Calculated properties

- tetragonal Hf$_{2}$InW (space group P4/mmm): DFT (r2SCAN) lowest zone-center optical phonon frequency (negative if imaginary) 98.02 cm^-1
- monoclinic I$_{6}$PRb (space group C2/m): HSE12 average volume per atom 49.3 Å³ per atom